Computed values

| formula | space group | system | theory | remark | result |
|---|---|---|---|---|---|
| unpassivated NiO(100) surface | - | reaction Ni* + 2 HCl(g) + CO(g) → Ni vacancy holding 2 H + NiCl2(CO)(g) at a top Ni atom (originally bonded to 5 O), 1.38 nm² cell | r2SCAN+rVV10 | not checked against measurements; another spin state is close in energy | net reaction energy per atom removed -0.19 eV |
| vacant O site in amorphous In–Sn oxide (In:Sn = 9:1) | - | mean over 8 sites with 3 In + 1 Sn around the O site | HSE06 hybrid DFT | a learned potential made the glass; not checked against measurements; the RPA puts such levels lower in energy; some of its traps are shallow in r2SCAN, and may ionise in a larger cell; leaves out sites that trap nothing; at some sites another trap is over 1 eV lower | +2/0 transition level below the conduction band, with both charges kept at one site -0.49 eV |
| near-interface O_i at the GaN(0001)/Al2O3 interface | - | 0.0 Å into the GaN from interface 2, the N face, (000-1), of GaN against Al2O3, bonded to 3 Ga at charge +2, bonded to 3 Al at charge -2 | HSE06 hybrid DFT | one site in one model; its depth differs with its charge; this method missed its lab check | trap energy ET − EV for the 0/-2 transition, with respect to the GaN valence band 1.67 eV; E_CBM(GaN) − ε(0/-2) 1.54 eV; 0/-2 trap level above the valence band edge of amorphous Al2O3 3.11 eV; trap level (0/-2) below EC of a-Al2O3 2.33 eV |
| monoclinic hafnium dioxide | P2_1/c | complex of a Mg substitutional on Hf and a S substitutional on O, charge +1, spin 1/2, on the O site with 3 Hf at a mean 2.08 Å, about C1 symmetry, nucleus: O with 4 Hf at 2.12 to 2.37 Å, 3.14 Å from the atom with the most spin | r2SCAN on HSE06 geometries | this charge is never the stable one | quadrupolar coupling constant χ of oxygen-17 -1.08 MHz; ∫(ρ↑ − ρ↓) dV over the atom's Voronoi cell 0.030 electrons |
| O_i point defect near the interface of a-SiO2 on a-InGaZnO4 | - | 1.8 Å into the amorphous SiO2 from interface 1, bonded to 2 Si at charge +2, bonded to 2 Si at charge -2 | HISS | one site in one model; a metastable level in HSE06; the same calculation in HSE06 missed its lab check | 0/-1 trap level above the valence band edge of amorphous InGaZnO4 2.77 eV; -1/-2 trap level above the valence band edge of amorphous InGaZnO4 2.71 eV |
| In-Ga-Zn oxide (amorphous, 3:1:1 metal atomic ratio) | - | In atom (bonded to 6 O; 4.00 Å from the defect) at an O vacancy holding one H (charge -1; as H on metal; the missing O was bonded to 2 In, 1 Ga and 1 Zn; nearest metals Zn at 2.0 Å, Ga at 2.1 Å, In at 2.3 Å, In at 2.5 Å and In at 3.2 Å) | LAK on r2SCAN geometries | such values missed their lab check, which had only other elements; a learned potential made the glass; it may ionize in a larger cell; metals trap two of the electrons, and in HSE06 such forms are almost never as stable as charge +1; the sign means little, as η is near 1 | C_Q(¹¹⁵In) -275 MHz |
| hydroxylated anatase TiO2(001), with 4.7 terminal OH per nm² | - | C atom (bonded to 3 H and In; one of 3 alike) of intact adsorbed InMe3, coverage 0.78 per nm² | r2SCAN on r2SCAN+rVV10 geometries | the real surface's full reconstruction is left out | net Bader charge of the carbon atom in the ground state -0.39 e; C Bader charge (core-hole state, incl. hole charge) -1.20 e; Bader electrons gained by the adsorbate upon core-hole creation (overestimates the charge transfer) 0.08; spread of the C 1s initial-state shifts across like atoms (highest minus lowest) 0.11 eV |
| monoclinic zirconium oxide | - | complex of a Sc substitutional on Zr and a Ti substitutional on Zr, charge 0, spin 1/2, about C1 symmetry, nucleus: O with 2 Zr at 2.18 to 2.26 Å and 1 Sc at 2.19 Å, with the most spin | HSE06 hybrid DFT | a lower, rearranged state exists | site-projected net spin of p character (PAW sphere) 0.656 electrons |
| antimonselite (antimony(III) selenide) | - | Sn substitutional on Sb, on the 4c site with 5 Se neighbours at a mean 2.84 Å | r2SCAN+rVV10 | this charge state isn't settled | Q_Bader(Sn), q = +1 1.27 e; Q_Bader(Sn), q = -1 0.93 e |
| reaction Hf(NH2)Cp2* → Hf(NH2)(Cp)* + (Cp)* on Hf/N-terminated HfN(100) | - | - | RPBE//rev-vdW-DF2 | this method puts whole depositions too far uphill | energy change of the surface reaction, each species adsorbed on its own -0.74 eV |
| 4H-silicon carbide | P6_3mc | complex of a P substitutional on Si and F at an interstitial site, 4H polytype, charge 0, Cs symmetry, local vibrational mode: the highest of 2 found about its light atoms, mostly of atoms other than the defect's P and F, in a phonon gap | r2SCAN meta-GGA | its lab check passed, but had no case like this; further local modes may be missing | harmonic vibrational frequency 699 cm-1 |
| shorted FeCAP made of (001)-oriented Pca21 Hf0.5Zr0.5O2 and Mo(110) electrodes | - | 8 cation planes thick, ordered alloy, bcc Mo strained to fit the film, abrupt single-domain model, polarization counted from cubic fluorite, with W in place of the metal of the electrode's first plane at its top interface, polarized away from the top interface | PBEsol on r2SCAN+rVV10 geometries | not checked against measurements | normal component of the electric field within the film (negative if directed against the polarisation) 0.5 MV/cm |
| In-Ga-Zn oxide (amorphous, 3:2:1 metal atomic ratio) | - | O atom (bonded to 2 In, 1 Ga and 1 Zn; 3.47 Å from the defect) at an O vacancy holding one H (charge -1; as H on metal; the missing O was bonded to 2 In, 1 Ga and 1 Zn; nearest metals Ga at 1.9 Å, Zn at 2.1 Å, In at 2.2 Å, In at 2.4 Å and In at 3.6 Å) | LAK on r2SCAN geometries | such values missed their lab check; a learned potential made the glass; it may ionize in a larger cell; metals trap two of the electrons, and in HSE06 such forms are almost never as stable as charge +1 | ¹⁷O quadrupole coupling constant (C_Q) 2.29 MHz |
| interstitial O near the interface of SiO2 on the polar faces of 4H-SiC (model 3) | - | 2.8 Å into the amorphous SiO2 from interface 1, the Si face, (0001), of 4H-SiC against SiO2, bonded to 2 Si at charge 0, bonded to 2 Si at charge -2 | r2SCAN meta-GGA | one site in one model; the same calculation in HSE06 missed its lab check | E(-1/-2) − EV in terms of the 4H-SiC valence band edge 1.56 eV |
| wurtzite gallium(III) nitride | - | complex of a Fe substitutional on Ga and a N self-interstitial, charge -1, spin 3/2, about Cs symmetry, nucleus: N with 3 Ga at 1.91 Å and 1 Fe at 2.10 Å, 2.1 Å from the atom with the most spin | DD-PBE0 on HSE06 geometries | - | isotropic part of the nitrogen-14 hyperfine tensor 6.34 MHz; ¹⁴N anisotropic hyperfine constant b (A∥ = a + 2b) 0.89 MHz; e²Qq/h (¹⁴N) -1.17 MHz; ∫(ρ↑ − ρ↓) dV over the atom's Voronoi cell 0.073 electrons |
| Si-Si bond-cleavage reaction of Si(OH)3-SiH2PH2 with OH⁻ in aqueous medium (P-doped Si cluster model) | - | 3 further explicit waters, etchant at 1 mol/L, associative path | B3LYP-D4/C-PCM | this method missed its lab check | Gibbs free energy rise ΔG (25 °C, between the two barrier-defining points of ωB97M-V) 66.1 kJ/mol |
| the reaction Al(CH3)2* + CoCl2* → Al(CH3)2Cl* + CoCl* on Co(0001) | - | - | RPBE//rev-vdW-DF2 | the path may rise further; only an estimate, as no saddle converged; a reactant or product has no intact minimum; further bonds break past the saddle | Ea relative to separately adsorbed reactants 0.50 eV |
| Si(111) with OH chemisorbed on all top-layer Si atoms, one per atom | - | Zr atom (in Cl3Zr; bonded to 3 Cl, and to 3 O of the surface) of reacted ZrCl4 (split into Cl3Zr (on O) and Cl (with no bond to the surface)), coverage 0.87 per nm² | PBEsol ΔSCF on r2SCAN+rVV10 geometries | not checked against measurements; an idealized termination; other products may be lower; less sure, as electrons probably drifted into a level that the hole pulls down; less sure for a transition metal in a compound | ΔBE(Zr 3d5/2) vs. gas-phase ZrCl4 (reference Zr bonded to 4 Cl) -2.46 eV |
| CCCO/Rh(100) | - | - | rev-vdW-DF2 | - | minimum adsorbate–surface C–Rh distance 1.96 Å; r_max(C–C), adsorbate-internal bonds 1.43 Å; C–O bond length in the adsorbate 1.19 Å |
| rhombohedral lanthanum aluminum oxide | R-3c | Cr substitutional on Al, net spin 2 μB at charge +1 and 3 μB at charge 0 | HISS | the carrier changes its orbital on the way; from an extrapolated curve; such barriers missed their lab check, and real ones can be far lower | hole capture barrier Eb (classical, CCD, initial charge state q = 0) 0.06 eV |
| InAs (F-43m) with Ca on 1.56% of the In sites (2.8×10²⁰ cm⁻³) | - | periodic array of neutral dopants, at the undoped r2SCAN+rVV10 lattice, no spin-orbit coupling | r2SCAN meta-GGA | not checked against measurements | distance of the Fermi level below the top of the valence band when as many holes are added to the undoped host's rigid bands 0.115 eV; g(EF) of the undoped host in the rigid-band model at equal hole concentration 3.7e+21 per eV per cm³ |
| reaction WH2(C5H5)2 + BCl3 → WHCl(C5H5)2 + BHCl2 in the gas phase | - | - | PW6B95-D3(BJ)//ωB97X-D3(BJ) | not checked against measurements | 298 K reaction enthalpy 3.6 kJ/mol |
| amorphous Si28B24N54C8H10 cell representing SiBCN with 8 at.% H | - | reaction B-N + CH3OH → B-OCH3 + H-N of one molecule with one B-N bond, mean over 3 typical bonds | r2SCAN on r2SCAN+rVV10 geometries | barely checked against measurements; the glass is a bond-switching model; this glass's gap and easiest reactions may be those of defects; probably about 0.2 eV too low, to judge by coupled cluster on molecules; many such bonds gave no path; at some sites the attacked bond doesn't fully break; at some sites the H passes by way of another atom | TS energy (relative to the isolated molecule and bare glass) 1.82 eV; activation barrier ΔE‡ referenced to the molecule's most stable precursor state at the bond 2.16 eV |
| aqueous [Co(C4H3O6)(H2O)3] | - | octahedral, singlet, ligand bound by 1 alcohol O and 2 carboxyl O, protonated at alcohol O; ligand, in any protonation state: L-tartrate | B3LYP-D4/C-PCM with no outer waters | - | O–H distance for the bond involving the most positive hydrogen atom 0.974 Å; ZPVE 416.3 kJ/mol; CN(Co) 6 |
| (10-10) face of AlN with all outermost Al singly NH2-terminated and all outermost N singly H-terminated | - | reaction N-AlH2(NMe3)* + NH3 → N-AlH(NH2)(NMe3)* + H2 (co-reactant's ligand exchange; following N-H* + AlH3(NMe3) → N-AlH2(NMe3)* + H2; the grafted Al is bonded to one N and two NH2 of the surface), 0.93 nm² cell | r2SCAN+rVV10 | - | zero-point correction to the barrier height measured from the adsorbed reactants -0.06 eV; zero-point energy correction to the transition-state energy relative to the separated reactants 0.03 eV; vibrational zero-point contribution to the adsorption energy ΔE_ads in the pre-reaction complex 0.08 eV |
| amorphous In-Ga-Zn oxide (In:Ga:Zn = 2:3:1) | - | O atom (bonded to 3 In and 1 Zn; to 2 In and 1 Zn without the defect; 3.17 Å from the defect) at an O vacancy holding one H (charge -1; as H on metal; the missing O was bonded to 1 In, 2 Ga and 1 Zn; nearest metals Ga at 1.6 Å, Ga at 1.8 Å, Zn at 2.5 Å, In at 2.8 Å and Ga at 3.3 Å) | r2SCAN meta-GGA | not checked against measurements; a learned potential made the glass; metals trap two of the electrons, and in HSE06 such forms are almost never as stable as charge +1; without the cell's charged background, about 0.2 eV higher per unit of positive charge; with the core hole its sign may differ | O 1s BE shift (initial state only) vs. mean O BE of the defect-free film 0.12 eV; O 1s binding energy shift in the initial-state approximation, relative to the same atom without the defect 0.25 eV |
| platinum (Pt) | Fm-3m | in shear on (110) along [1-10], other stresses relaxed | r2SCAN meta-GGA | a lower, probably false magnetic state was set aside | shear modulus G at small strain 43 GPa |
| Mo(C6H6)2* dissociation to Mo(C6H6)* + C6H6* on β-Mo2N(001) (Mo/N termination) | - | - | rev-vdW-DF2 | this method missed its lab check; an adsorbed state has a lower form, perhaps behind a barrier; the path may rise further; a lower path, on which other bonds change too, may exist; only an estimate, as no saddle converged | activation energy from the adsorbed reactant 1.25 eV |
| atomic H adsorbed on Si-terminated C54-TiSi2(111) precovered with 1.7 C6H6 per nm² | - | 1.82 nm² cell | RPBE//rev-vdW-DF2 | the same calculation in rev-vdW-DF2 missed its lab check on clean surfaces; the clean surface's cell may differ in width | adsorption energy relative to that on the clean surface (positive = destabilized) -0.07 eV |
| solid SnF4 | I4/mmm | etch reaction SnF4(s) + 3 NH3(g) → SnF(NH2)3(g) + 3 HF(g) | r2SCAN+rVV10 | - | net reaction energy per atom removed 3.61 eV |
| In-site-doped In2O3 (Ia-3) with [P]/([P] + [In]) = 3.12% (9.5×10²⁰ cm⁻³) | - | periodic array of neutral dopants, site beside 6 O, at the undoped r2SCAN lattice, site symmetry 2, no spin-orbit coupling | r2SCAN meta-GGA | not checked against measurements | EF − E_CBM of the pure host at equal electron concentration with a homogeneous compensating background charge 1.702 eV |
| the aqueous cleavage of the Si-N bond of Si(OSiH3)2(NH2)-NHSiH3 (a cluster model of silicon oxynitride) by H2PO4⁻ | - | 3 further explicit waters, etchant at 1 mol/L, associative path | r2SCAN-D4/SMD//B3LYP-D4 | this method missed its lab check; probably overstates the barrier, as another protonated group would leave first; ωB97M-V's Si-N barriers are far below those from measured etch rates | maximum Gibbs energy rise from the reactants or any minimum to a later transition state at 25 °C 41.1 kJ/mol; lg(k/s⁻¹) per bond from Eyring theory at 25 °C and c(etchant) = 1 mol/L 5.6 |